Simulation summary

We ran the study of a defect (r²SCAN+rVV10, against HSE06's band edges) on germanium on the tellurium site (Ge$_{\mathrm{Te}}$) in ordered Cd$_{0.2}$Zn$_{0.8}$Te$_{0.8}$Se$_{0.2}$ (Imm2, #44) and found that its E$_f$(defect) at E$_F$ = (E$_V$ + E$_C$)/2 for the most favorable chemical potentials is 1.85 eV and its defect formation energy E$_f$ (most stable site, E$_F$ at mid-gap, growth conditions favoring the defect) is 1.77 eV.
When the iron interstitial (Fe$_{\mathrm{i}}$) in Zn$_3$Mo$_2$O$_9$ (P2$_1$/m, #11) is calculated with the study of a defect (r²SCAN, against HSE06's band edges), the E$_f$(defect) at E$_F$ = (E$_V$ + E$_C$)/2 for the most favorable chemical potentials is 1.57 eV and the interstitial formation energy at mid-gap (elemental reference) is 0.59 eV.
When the germanium interstitial (Ge$_{\mathrm{i}}$) in ordered MgSe$_{0.75}$S$_{0.25}$ (R3m, #160) is calculated with the study of a defect (r²SCAN+rVV10, against HSE06's band edges), the E$_f$(defect) at E$_F$ = (E$_V$ + E$_C$)/2 for the most favorable chemical potentials is 3.22 eV and the interstitial formation energy at mid-gap (elemental reference) is 3.22 eV.
We ran the study of a defect (r²SCAN, against HSE06's band edges) on the palladium interstitial (Pd$_{\mathrm{i}}$) in Mg$_2$C (Fm-3m, #225) and found that its E$_f$(defect) at E$_F$ = (E$_V$ + E$_C$)/2 for the most favorable chemical potentials is 4.47 eV and its interstitial formation energy at mid-gap (elemental reference) is 2.74 eV.